First-principles data

Calculations on P on O's site in monoclinic HfO2 (space group P21/c) (on the O site with 3 Hf neighbours at a mean 2.08 Å, net spin 0 μB at charge +1 and 1 μB at charge 0) with HISS (remark: it has rearranged away from the named sites; one charge is never the lowest (negative U)) yield a mass-weighted displacement ΔQ between the charge states (+1/0) of 5.29 amu^½ Å and a largest displacement of an atom between the charge states (+1/0) of 0.57 Å.